monoclinic Hg₂Sb₄O₅Br₄ (space group No. 14)
functional: r2SCAN with independent particles and HSE06's gap, where absorption reaches 1 per μm
photon energy at which absorption reaches 1 per μm: 3.43 eV

MgAl2Sb2Se4 (space group P-3m1)
functional: optB86b-vdW
density: 4.38 g/cm³
energy above competing phases: 55 meV/atom

CdBeGeSe4 (space group I-4)
functional: r2SCAN with spin-orbit coupling
Rashba coefficient of the conduction edge in r2SCAN: 0.02 eV Å
valley splitting of the valence edge in r2SCAN: 0.000 meV

Sc2O2ICl (space group P4mm)
functional: HSE06
theoretical band gap: 3.1 eV

tetragonal SrTh₂N₂F₄ (space group No. 139)
functional: r2SCAN
net moment: 0.0 μB/atom

L10 PtZn
functional: r2SCAN
logarithmic mean energy of the phonons that couple in r2SCAN: 12.0 meV
product of λ and the phonons' mean square energy in r2SCAN: 34 meV²

tetragonal LuOs₂Si₂ (lutetium osmium silicide) (space group No. 139), wavelength: 633, thickness: 10
functional: PBEsol, from the optical spectrum
plasma energy of the free electrons: 4.92 eV

hexagonal copper(I) selenocyanate (space group No. 186)
functional: r2SCAN+D4
holes' least distance to the next band, among the states near their edge: 0.00 eV
hole mass in the lightest direction: 0.76 mₑ
hole mass in the heaviest direction: 0.88 mₑ
holes' distance to the next band at their edge: 0.00 eV

trigonal LiSn₆Te₂ (lithium tin telluride) (space group No. 164)
functional: PBEsol
energy of formation: -0.2 eV/atom

tetragonal Na₂LiBiSb₂ (sodium lithium bismuth antimonide) (space group No. 123)
functional: r2SCAN
net moment: 0.0 μB/atom

tetragonal Hg₂SnSe₄ (mercury tin selenide) (space group No. 82)
functional: r2SCAN
electronic permittivity by r2SCAN: 9.53

hexagonal TlScS₂ (thallium scandium sulfide) (space group No. 194)
functional: r2SCAN
theoretical least direct gap: 1.98 eV

trigonal PdPtPo₂ (space group No. 164)
functional: r2SCAN+rVV10
net moment: 0.0 μB/atom

orthorhombic LuGe₃ (lutetium germanide) (space group No. 63)
functional: anisotropic Eliashberg theory in PBEsol
superconducting temperature by anisotropic Eliashberg theory: 1.4 K

rhombohedral KTl₂BiCl₆ (potassium thallium bismuth chloride) (space group No. 148)
functional: DD-r2SCANH with spin-orbit coupling
excess of the least direct gap over the band gap by DD-r2SCANH: 0.17 eV

tetragonal Cu₂BeSiSe₄ (space group No. 82)
functional: r2SCAN
energy of formation: -0.5 eV/atom